TASK run on an O vacancy near the interface of Al2O3 on As-terminated In0.5Ga0.5As(001), 3.6 Å into the amorphous Al2O3 from interface 2, the lower As-terminated (001) face of In0.5Ga0.5As against Al2O3, at a site bonded to 3 Al (remark: one site in one model; one charge is only metastable; includes a wider rearrangement of the stack; not converged with the cell's size; a lower structure may be missing; the same calculation in HSE06 missed its lab check) finished: E(+2/0) − EV, with EV of In0.5Ga0.5As = 0.92 eV